r2SCAN-D4//ωB97X-D3(BJ) predicts that the gas-phase electron-impact dissociative ionization MoCl₄I + e⁻ → Cl⁺ + MoCl₃I + 2e⁻ (remark: not checked against measurements) has a thermochemical threshold energy at 0 K of 15.14 eV.

BEEF-vdW on rev-vdW-DF2 geometries predicts that an ordered monolayer of the phosphonic acid C10H6F17O3P (R-PO(OH)2 → RPO3H* + ½ H2, R = 1H,1H,2H,2H-perfluorodecyl) on clean Ta(110) (remark: this kind of calculation missed its lab check) has a packing density with the lowest energy per molecule (out of 2.61, 3.26 and 3.72) of 2.61 molecules/nm².

r²SCAN gives a Ga atom (bonded to 4 O; 3.55 Å from the defect) at interstitial H (charge -1; as H on metal; nearest metals In at 1.8 Å, In at 2.1 Å, Zn at 2.9 Å, In at 3.4 Å and In at 3.5 Å) in amorphous InGaZnO₄ with a low mass density of 5.53 g cm⁻³ (remark: not checked against measurements; a learned potential made the glass; usually not the lowest form at this charge; without the cell's charged background, about 0.2 eV higher per unit of positive charge; with the core hole its sign may differ) an initial-state Ga 1s binding-energy shift (relative to its element's mean in the defect-free film) of -0.44 eV and an initial-state Ga 1s binding-energy shift (relative to the same atom without the defect) of -0.07 eV.

r2SCAN+rVV10 predicts that Mo(CO)6 adsorbed on a full inhibitor layer of trimethylamine (bound by NMe3 → C3H8N* + ½ H2; 3.4 per nm²), less one molecule per cell, on bare W(110) (1.48 nm² cell) (remark: not checked against measurements) has a molecular adsorption energy (negative if bound) of -0.65 eV.

RPBE//rev-vdW-DF2 gives *SiBr₃I → *SiBr₂I + *Br on C54-TiSi₂(111) (Si-terminated) (remark: not checked against measurements) a reaction energy (each species adsorbed separately) of -0.78 eV.

LAK on r2SCAN geometries gives an O atom (bonded to 2 In, 1 Ga and 1 Zn at 1.86 to 2.35 Å) in amorphous In-Ga-Zn oxide (In:Ga:Zn = 2:1:2) (defect-free, quenched sample 4) (remark: such values missed their lab check; a learned potential made the glass) a quadrupole coupling C_Q of ¹⁷O of -1.61 MHz.

HSE06 on r2SCAN geometries predicts that Ru migration by the interstitial mechanism in Ti2AlC in P63/mmc (remark: not checked against measurements; a hybrid on so coarse a k-mesh is unreliable in a metal) has a migration barrier (within the (001) plane) of 0.63 eV.

r2SCAN+rVV10 predicts that an inhibitor layer of (dimethylamino)dimethyl(octyl)silane (bound by SiMe2(nOct)(NMe2) + H* → SiC10H23* + C2H7N) on a-SiO₂ with an OH site density of 4.1 sites/nm² (surface cell area 1.45 nm²) (remark: this method missed its lab check on layers' densities and losses; one patch of a glass that a learned potential made; the slab has a lower form) has a reaction energy per added molecule (from 0 to 0.7 per nm²) of -1.47 eV, a reaction energy per added molecule (from 0.7 to 1.4 per nm²) of -1.33 eV, a reaction energy per added molecule (from 1.4 to 2.1 per nm²) of -1.03 eV, a reaction energy per added molecule (from 2.1 to 2.8 per nm²) of -1.06 eV and a reaction energy per added molecule (from 2.8 to 3.4 per nm²) of -0.58 eV.